Calculated properties

Task: estimate the HSE06 ΔSCF on r²SCAN+rVV10 geometries result for a surface O atom (bonded to Si, and to Mo of the adsorbate; 0.5 Å below the adsorbate-free surface's top heavy atom; one of 2 alike) beside the adsorbed product of the step O-H* + O-MoOCl3* → (O)2MoOCl2* + HCl (earlier: MoOCl4 binds at O-H and loses Cl as HCl) on amorphous SiO2 with 4.1 OH per nm² (coverage 0.69 per nm²) (remark: its lab check passed, but had no case like this; one small patch, and a learned potential made the glass; the surface is metastable, as it has a lower form; the product may have lower forms).
Answer: core-level O 1s binding energy (from the vacuum level of the adsorbate-free surface, calibrated to one measured line) 537.80 eV and core-level O 1s binding-energy shift (relative to the substrate's own line) -0.37 eV